DFT results

Within scalar-relativistic r²SCAN, an isolated pair of neutral Os and Hg atoms (lowest electronic state found, spin-unrestricted) is found to have a number of excess majority-spin electrons at a distance of 2 Å of 4, a number of excess majority-spin electrons at a distance of 2.2 Å of 4, a number of excess majority-spin electrons at a distance of 2.4 Å of 4 and a number of excess majority-spin electrons at a distance of 2.6 Å of 4.